Calculated properties

Task: estimate the r2SCAN+D3(BJ) result for HfZr2TiSe8 in P2/m (+1% biaxial strain in the (100) plane).
Answer: energy relative to the unstrained cell 2.025 meV/atom and mean in-plane stress, positive in tension 1.384 GPa

Task: estimate the hybrid DFT (HSE06) result for ordered AlSe₀.₅S₀.₅ in P6̄m2, No. 187 (with the lattice vectors of Ga₂SeS).
Answer: theoretical band gap 1.8 eV

Task: estimate the MACE-MPA-0 (machine-learned potential) result for Sr₃Co₂O₅Cl₂ in I4/mmm, No. 139 ((001) biaxial strain, ε = +1%).
Answer: energy relative to the unstrained cell 1.252 meV/atom and mean in-plane stress, positive in tension 1.254 GPa

Task: estimate the Stillinger-Weber (force field) result for Cd₂ZnSeTe₂ in P3m1, No. 156 ((101̄0) biaxial strain, ε = -1.6%).
Answer: energy relative to the unstrained cell 4.088 meV/atom and mean in-plane stress, positive in tension -1.393 GPa

Q: What does hybrid DFT (HSE06) give for Al2TeSe in R3m?
A: The theoretical band gap is 1.6 eV.

Q: What does DFT (PBEsol) give for HfTaSi in Pnma?
A: The density of states within about 0.4 eV of the Fermi level is 0.502 states/eV per atom, the shear modulus (Hill average) is 99.02 GPa, the Young's modulus (Hill average) is 251.4 GPa, the Poisson's ratio (Hill average) is 0.269, the longitudinal speed of sound in a polycrystal is 5.017 km/s and the transverse speed of sound in a polycrystal is 2.818 km/s.

Task: estimate the DFT (PBE) result for rhombohedral GeSe in R3m.
Answer: shear modulus (Hill average) 24.30 GPa, Young's modulus (Hill average) 59.33 GPa, elastic constant C11 96.01 GPa, elastic constant C12 24.01 GPa and elastic constant C13 21.44 GPa

Q: What does DFT (r2SCAN) give for Na₃Bi in Fm3̄m, No. 225 (remark: without LO-TO splitting)?
A: The top optical phonon is 161 cm-1.

Q: What does HSE06@PBE give for an atomically thin sheet of ordered Hf₀.₅Zr₀.₅S₂?
A: The theoretical band gap is 2.0 eV.

Q: What does DFT (PBE) give for MgCr₄O₈ in F4̄3m, No. 216 ((001) biaxial strain, ε∥ = +1%, ε⊥ = 0)?
A: The density of states within about 0.4 eV of the Fermi level is 0.503 states/eV per atom, the spin polarisation near the Fermi level is 99.96 %, the largest spin moment on one atom is 2.096 μB, the energy relative to the unstrained cell is 1.965 meV/atom and the mean in-plane stress, positive in tension is 2.860 GPa.

Task: estimate the SevenNet-l3i5 (machine-learned potential) result for BaZr₃O₆ in R32, No. 155 (remark: doubtful: it relaxed to a cell whose proportions differ from the given one's by over 8%).
Answer: volume 14 Å³/atom

Q: What does PBE+D3(BJ) give for Hf2ZrSnSe8 in P2/m?
A: The theoretical band gap is 0.0 eV.